Q: What does SevenNet-l3i5 (machine-learned potential) give for CaF6HgZn in Imm2?
A: The formation enthalpy is -2.52 eV/atom.

Task: estimate the SevenNet-0 (machine-learned potential) result for CaSr2Zn3 in P4/mmm.
Answer: formation enthalpy -0.21 eV/atom

Q: What does SevenNet-0+D3(BJ) (machine-learned potential) give for AuCdI3 in C2/m (remark: doubtful: it relaxed to a cell whose proportions differ from the given one's by over 8%)?
A: The formation enthalpy is -0.61 eV/atom.

Q: What does r2SCAN give for PtS3SeSn in Cm (remark: doubtful: it includes the strain energy of another functional's geometry)?
A: The formation enthalpy is -0.48 eV/atom.

Task: estimate the BEEF-vdW result for Pt3S2Se4 in Cm (remark: doubtful: it relaxed to a cell whose proportions differ from the given one's by over 8%).
Answer: formation enthalpy -0.35 eV/atom

Q: What does revTPSS give for Cd2S3SeZn2 in Cmm2 (remark: doubtful: it includes the strain energy of another functional's geometry)?
A: The formation enthalpy is -0.61 eV/atom.

Q: What does RPA@r2SCAN give for CaPbS2 in R-3m?
A: The formation enthalpy is -1.59 eV/atom.

Task: estimate the PBEsol result for BaHfO6PtSr in Cm.
Answer: formation enthalpy -2.52 eV/atom

Q: What does r2SCAN+rVV10 give for Zn3V2O8 in Cmce?
A: The formation enthalpy is -2.19 eV/atom.

Task: estimate the WC result for ZrIr2Ga in I4/mmm (remark: doubtful: it includes the strain energy of another functional's geometry).
Answer: formation enthalpy -0.77 eV/atom

Q: What does HSE06 give for BaNbO6SrZr in F-43m (remark: doubtful: it includes the strain energy of another functional's geometry)?
A: The formation enthalpy is -3.11 eV/atom.

Q: What does optPBE-vdW give for LaAu2Si2 in I4/mmm?
A: The formation enthalpy is -0.62 eV/atom.

Task: estimate the LDA result for Cd2S5SeZn4 in P1 (remark: doubtful: it includes the strain energy of another functional's geometry).
Answer: formation enthalpy -0.76 eV/atom

Task: estimate the HSE06 result for Hg3ZnSe2Te2 in Amm2.
Answer: formation enthalpy -0.38 eV/atom

Q: What does AM05 give for Ag3Al2La in Cmmm?
A: The formation enthalpy is -0.36 eV/atom.

Task: estimate the HSE06 result for AgAu3Br3I in Cm.
Answer: formation enthalpy -0.26 eV/atom

Task: estimate the AM05 result for Ga4MgV2 in I4/mmm.
Answer: formation enthalpy -0.22 eV/atom

Q: What does PBEsol give for ClCuK2 in Cmcm?
A: The formation enthalpy is -0.76 eV/atom.

Q: What does LDA give for Al3In2P4Sb in Cm (remark: doubtful: it includes the strain energy of another functional's geometry)?
A: The formation enthalpy is -0.36 eV/atom.

Q: What does optB88-vdW give for Ga2GeS in I-42d (remark: doubtful: it includes the strain energy of another functional's geometry)?
A: The formation enthalpy is -0.37 eV/atom.

Task: estimate the rVV10 result for BrH2La in R-3m.
Answer: formation enthalpy -1.25 eV/atom

Task: estimate the LDA result for HgI4Nb in C2/m (remark: doubtful: it relaxed to a cell whose proportions differ from the given one's by over 8%).
Answer: formation enthalpy -0.79 eV/atom

Q: What does r2SCAN give for CTi2Zn2 in R-3m?
A: The formation enthalpy is -0.49 eV/atom.

Q: What does LDA give for Co4MgSc in F-43m (remark: doubtful: it includes the strain energy of another functional's geometry)?
A: The formation enthalpy is -0.21 eV/atom.